Q: What does PBEsol on rescaled r2SCAN geometries give for the Si-Si pair (Si on Cu's site) in Cu (space group Fm-3m) (108-site supercell) (remark: the same calculation in r2SCAN missed its lab check on indium's pairs in Cu and Ag; may not be converged with the k-mesh)?
A: The binding energy of the lowest-energy configuration found (positive = attractive) is 0.004 eV.